When NaBa4B3N6 (Im-3m) is calculated with r²SCAN, the magnetic moment is 0.00 μB per atom.

We ran vdW-DF-cx on Sb₂S (P3̄m1, No. 164) and found that its magnetic moment is 0.00 μB per atom.

When Cu5O2(AsO4)2 (P-1) is calculated with r²SCAN, the magnetic moment is 0.00 μB per atom.

We ran r²SCAN on CuAlSnSe₄ (I4̄, No. 82) and found that its magnetic moment is 0.00 μB per atom.

We ran r²SCAN on Hf₃GaN (Cmcm, No. 63) and found that its magnetic moment is 0.00 μB per atom.

When InGeO₃ (P3̄1m, No. 162) is calculated with r²SCAN, the magnetic moment is 0.00 μB per atom.

We ran r2SCAN+rVV10 on Mg₃Ga₂Se₆ (R3, No. 146) and found that its magnetic moment is 0.00 μB per atom.

We ran r²SCAN on Hf₂Zr₃In₃ (Immm, No. 71) and found that its magnetic moment is 0.00 μB per atom.

We ran r²SCAN on Pt₂Bi₃ (P6₃/mmc, No. 194) and found that its magnetic moment is 0.00 μB per atom.

We ran r²SCAN on Nd₁₁Cu₄In₉ (Cmmm, No. 65) (remark: 4f moments left out) and found that its magnetic moment is 0.00 μB per atom.

We ran r²SCAN on Sc4Ir7Ge6 (Im-3m) and found that its magnetic moment is 0.00 μB per atom.

When Sc₅Ru₄Pb (R3̄m, No. 166) is calculated with r²SCAN, the magnetic moment is 0.00 μB per atom.

We ran r2SCAN+D4 on C₁₆H₁₀N₂ (P2₁/c, No. 14) and found that its magnetic moment is 0.00 μB per atom.

We ran r²SCAN on GaAl3N4 (Pm) and found that its magnetic moment is 0.00 μB per atom.

We ran r2SCAN+U on LaMoO₄ (C2/c, No. 15) and found that its magnetic moment is 0.00 μB per atom.

We ran r²SCAN on Na₂Sc₂Sb₂O (I4/mmm, No. 139) and found that its magnetic moment is 0.00 μB per atom.

When γ-lithium metaborate is calculated with r²SCAN, the magnetic moment is 0.00 μB per atom.

When (S₈)₃(AsI₃) (R3m, No. 160) is calculated with r²SCAN, the magnetic moment is 0.00 μB per atom.

When Sc₃Ge₂S (Immm, No. 71) is calculated with r²SCAN, the magnetic moment is 0.00 μB per atom.

When LaAlSi₂ (P3̄m1, No. 164) is calculated with r²SCAN, the magnetic moment is 0.00 μB per atom.

When Sr₃Pd₄As₄ (Pmmm, No. 47) is calculated with r2SCAN+rVV10, the magnetic moment is 0.00 μB per atom.

We ran r²SCAN on beta-diniobium nitride and found that its magnetic moment is 0.00 μB per atom.

When CdZn₃S₄ (P4̄3m, No. 215) is calculated with HSE, the magnetic moment is 0.00 μB per atom.

When IrGe (Pnma, No. 62) is calculated with r²SCAN, the magnetic moment is 0.00 μB per atom.

We ran HSE on BiInS₂ (P2₁/m, No. 11) and found that its magnetic moment is 0.00 μB per atom.

When MnFeCo2 (Fm-3m) is calculated with r²SCAN, the magnetic moment is 2.28 μB per atom.

We ran r²SCAN on NdMn₂Ge₂ (I4/mmm, No. 139) (remark: 4f moments left out) and found that its magnetic moment is 0.00 μB per atom. In experiments on NdMn2Ge2 (I4/mmm), the saturation moment per atom is 1.2 μB (ThCr2Si2 type, powder, 4.2 K, at 20 kOe, Faraday method).

We ran r²SCAN on CaZrP2 (R-3m) and found that its magnetic moment is 0.00 μB per atom.

We ran r²SCAN on defect chalcopyrite cadmium gallium selenide and found that its magnetic moment is 0.00 μB per atom.

We ran r2SCAN+U+rVV10 on α-FeSO4 (Cmcm) and found that its magnetic moment is 0.00 μB per atom.

When La₃Ni₂Ge₂ (Immm, No. 71) is calculated with r²SCAN, the magnetic moment is 0.00 μB per atom.

We ran HSE on Mn₃Se₂S₄ (P3m1, No. 156) (remark: the magnetic order is undecided) and found that its magnetic moment is 1.00 μB per atom.